SnB2TiS6 (R-3); r²SCAN; enthalpy of formation -0.70 eV/atom
CaZn2Cu4 (I4/mmm); GGA-PBEsol; enthalpy of formation -0.12 eV/atom
monoclinic barium strontium magnesium arsenide BaSr3Mg2As4 (No. 8); GGA-PBEsol; enthalpy of formation -1.06 eV/atom
ScAu2Si2 (I4/mmm); HSE06; enthalpy of formation -0.40 eV/atom
orthorhombic Sc-Hf-Zr-Ru compound Sc3HfZr2Ru6 (No. 71); r²SCAN; enthalpy of formation -0.74 eV/atom
tetragonal La-Ti-Pt-Zn compound LaTiPt2Zn (No. 119); SevenNet-l3i5 (machine-learned potential); enthalpy of formation -0.94 eV/atom
monoclinic Sc2GeS4 (No. 12); LDA (remark: doubtful: it includes the strain energy of another functional's geometry); enthalpy of formation -1.55 eV/atom
HfTaAl4 (F-43m); MS-B86bl; enthalpy of formation -0.29 eV/atom
WB4 (P63/mmc); r²SCAN; enthalpy of formation -0.24 eV/atom
orthorhombic indium gallium arsenide InGa2As3 (No. 25); revTPSS (remark: doubtful: it includes the strain energy of another functional's geometry); enthalpy of formation -0.24 eV/atom
trigonal scandium titanium nitride ScTi2N3 (No. 164); SOGGA; enthalpy of formation -2.00 eV/atom
orthorhombic Ta-V compound TaV5 (No. 65); HSE06 (remark: doubtful: it includes the strain energy of another functional's geometry); enthalpy of formation 0.04 eV/atom